wurtzite AlN (P63mc), Na on Al's site, net spin 1 μB at charge -1 and 0 μB at charge -2 by HISS + one-dimensional multiphonon theory with HSE06 coupling (remark: from an extrapolated curve; other routes probably dominate; such values missed their lab check badly, and real capture can be far faster) → hole capture cross section by direct multiphonon emission at 300 K for the defect in charge state -2 2.2e-19 cm²
the reaction Cu(hfac)(cod)(g) + 11/6 [AlH(CH3)2]3(g) → CuAl2(s) + AlH2(hfac)(g) + 5/2 Al(CH3)3(g) + cod(g) + 7/2 CH4(g), cod: 1,5-cyclooctadiene, hfac: hexafluoroacetylacetonate by RPBE//rev-vdW-DF2 (remark: this method missed its lab check, putting depositions too far uphill) → reaction energy from total electronic energies -2.38 eV, thermodynamic driving force as ΔG of reaction at 200 °C, each gas at 1 bar -5.65 eV, thermodynamic driving force as ΔG of reaction at 300 °C, each gas at 1 bar -6.33 eV, thermodynamic driving force as ΔG of reaction at 400 °C, each gas at 1 bar -6.98 eV
reactant complex (RC) for the ligand-exchange reaction IrHF5 + SiH4 → IrH2F4 + SiH3F in the gas phase, spin multiplicity 4 by ωB97X-D3(BJ) → silicon–fluorine distance for the bond that the reaction forms 3.25 Å, Mayer bond index of the Si-F bond that the reaction creates 0.00
Si3N4(0001) (β phase) covered by NH2 at 6.0 per nm² and NH at 6.0 per nm², etch step (*N)2(*NH)Si(NH2) + HF(g) + H2O(g) → (*N)2(*NH)SiF + H2O(g) + NH3(g) (HF replacing NH2, with H2O as the proton's relay), 1.50 nm² surface cell by rev-vdW-DF2//r2SCAN+rVV10 (remark: r2SCAN+rVV10 missed its lab check on barriers; a lower path may exist) → barrier height measured from the adsorbed state 1.21 eV, transition-state energy vs. reactants at infinite separation -0.14 eV, reverse barrier from the adsorbed products 1.61 eV
InGaZnO4 (space group R3m) doped with 1.4×10²¹ cm⁻³ Mn on 11.1% of the Ga sites, host crystal with unmixed Ga and Zn layers at its undoped r2SCAN lattice constants, regularly spaced neutral dopants, without spin-orbit effects by TASK on r2SCAN geometries (remark: not checked against measurements) → mean energy of the minority-spin Mn d level in the conduction band above the valence band edge 4.85 eV, lower edge of the minority-spin Mn d resonance in the conduction band relative to the valence band maximum 4.53 eV, E_top(Mn d, minority spin, in CB) − E_VBM 5.59 eV, occupancy of the minority-spin Mn d level in the conduction band 0.0 %, fraction of the minority-spin Mn d conduction-band state localized on Mn 76 %
H-terminated Ge(110), reaction GeH3(g) + H* → GeH4(g) (abstraction by a radical) at a surface Ge atom, 1.36 nm² surface cell by HSE06-D3(BJ)//r2SCAN+rVV10 with a CCSD(T) cluster correction (remark: not checked against measurements) → overall reaction energy, from separated reactants to separated products -0.57 eV, reaction energy ΔE, separated reactants → adsorbed products (before desorption) -0.78 eV, desorption energy E_des (gaseous product) 0.21 eV
Si(110) with an overlayer of SiO2, interstitial O (charge 0; 2.0 Å into the Si from the interface; nearest its centre are O at 0.0 Å, Si at 1.6 Å and Si at 1.6 Å) in a stack by PBEsol on HSE06 geometries (remark: atoms' shifts narrowly missed their lab check; one small model of the interface) → defect-induced O 1s core-level binding-energy shift without final-state effects, for an individual atom 3.9 Å from the defect centre 0.03 eV, defect-induced Si 2p core-level binding-energy shift without final-state effects, for an individual atom 4.0 Å from the defect centre 0.03 eV, defect-induced O 1s core-level binding-energy shift without final-state effects, for an individual atom 4.0 Å from the defect centre 0.05 eV
baddeleyite (ZrO2), La_{Zr}-V_{O} associate, charge -2, spin 1/2, on the O site with 3 Zr at a mean 2.09 Å, about C1 symmetry, nucleus: Zr with 6 O at 2.16 to 2.46 Å, with the most spin by r2SCAN on HSE06 geometries (remark: hardly checked against measurements for such a metal; the orbital term is left out, and may be large; the isotropic part lacks core polarization; in a test radical the isotropic part was over 25% off the all-electron value) → axial hyperfine parameter b of ⁹¹Zr (defined by A∥ = a + 2b) 11.0 MHz